{"compound": "aluminium nitride", "system": "Co replacing Al, charge -1, spin 3/2, about C3v symmetry, nucleus: Al with 4 N at 1.84 to 1.91 Å, 3.11 Å from the atom with the most spin, mean of 6 alike", "method": "DFT-HSE06", "remark": "the isotropic part lacks core polarization", "isotropic ²⁷Al hyperfine coupling a [MHz]": 1.10, "axial ²⁷Al hyperfine coupling b (A∥ = a + 2b) [MHz]": 0.56}
{"compound": "sapphire (aluminum(III) oxide)", "system": "Cr replacing Al, charge -2, spin 5/2, about C3 symmetry, nucleus: Al with 6 O at 1.83 to 1.99 Å, 3.24 Å from the atom with the most spin, mean of 3 alike", "method": "DD-PBE0 on HSE06 geometries", "remark": "the isotropic part lacks core polarization", "isotropic ²⁷Al hyperfine coupling a [MHz]": 2.05, "axial ²⁷Al hyperfine coupling b (A∥ = a + 2b) [MHz]": 0.59}